Computed values

With PBE, we obtain for LuCo4B [P6/mmm] an energy of formation of -0.31 eV/atom.

Calculations on BaCsF₃ [Pnma] with r2SCAN yield an energy of formation of -3.60 eV/atom.